Calculated properties

rhombohedral Co3Cu5 (R-3m, no. 166) by PBEsol -> enthalpy of formation 0.11 eV/atom
triclinic Bi2SiS5 (P-1, no. 2) by r2SCAN+rVV10 -> enthalpy of formation -0.56 eV/atom